Crystal, Space group, Case, Theory, Remark, Result
monoclinic Sn2La2O7, P2_1/c, -, "r2SCAN, with faces that a learned potential relaxed and DFT didn't", -, "formation energy of a 5 nm particle, from slabs that a learned potential relaxed and DFT didn't -2.490 eV per atom"
monoclinic Au3RhBa6(0 0 1) slab, P2_1/c, -, r2SCAN, -, adsorption energy of H by r2SCAN -0.70 eV; adsorption energy of CO by r2SCAN -1.936 eV; adsorption energy of H less that of CO by r2SCAN 1.24 eV
1T-Ta2CS2, -, -, vdW-DF3-opt2, -, exfoliation energy 25.54 meV/Å²
monoclinic Zr4Bi2O11, C2/c, -, r2SCAN, -, density 6.22 g/cm³; energy above competing phases 66 meV/atom; cohesive energy 6.40 eV/atom
tetragonal NbSmNaKO5, P4/nmm, -, HSE06, 4f levels left out, computed band gap 4.96 eV
Ba3(BO3)As, P63/mmc, (11-28) surface, band alignment in G0W0 (on r2SCAN's bands), -, ionisation energy by G0W0 3.88 eV; electron affinity by G0W0 0.96 eV
Zr3Te2, I4/mmm, -, r2SCAN+rVV10, -, volume 25.6 Å³ per atom
monoclinic GeC6P2H18Cl4, P2_1/c, -, DD-r2SCANH with spin-orbit coupling, -, excess of the least direct gap over the band gap by DD-r2SCANH 0.01 eV